We ran RPBE on diffusion of the interstitial O along the coincidence interface of Al-terminated θ-CuAl2(001) with Ta-terminated WC-type TaN(0001) (3:15 heterointerface supercell, azimuthal angle 15°, misfit strain of 0.1% and -3.7% accommodated in TaN) (remark: the same calculation in r2SCAN missed its lab check; an idealized interface) and found that its defect formation energy at the boundary minus that of the same defect in bulk CuAl₂ is -0.75 eV.